First-principles data

compound	case	functional	remark	result
wurtzite CoO(0001) with 5.7 bridging OH per nm² (a model of cobalt's native oxide)	reaction O-[C6H11]* + Ru(EtCp)2 → O-Ru(EtCp)* + [C6H11]EtCp* (Ru(EtCp)2 = bis(ethylcyclopentadienyl)ruthenium) at a full inhibitor layer of 3-hexyne (bound by hexyne + H* → C6H11*; 2.8 per nm²), less one molecule per cell,, 1.40 nm² cell	r²SCAN+rVV10	an unconfirmed saddle	transition-state Bader charge of the reacting O atom -1.24 e; transition-state Bader charge of the reacting Ru atom 0.73 e
native oxide of molybdenum, modeled as amorphous MoO₃ with 4.1 OH per nm²	reaction [C6H6N]* + Ru(EtCp)2 → EtCp* + [C6H6N]Ru(EtCp) (Ru(EtCp)2 = bis(ethylcyclopentadienyl)ruthenium) at a full inhibitor layer of aniline (bound by aniline + OH* → C6H6N* + H2O; 2.7 per nm²), in-plane cell area 1.46 nm², pressure of the gas 10 Pa	transition-state theory on HSE06-D3(BJ)//r²SCAN+rVV10	not checked against measurements; a structure isn't fully relaxed; from a constrained structure, not a true saddle; one patch of a glass that a learned potential made; with estimated vibrations	log10 k_fwd (k_fwd in s⁻¹, adsorbed reactant) at 250 °C -7.6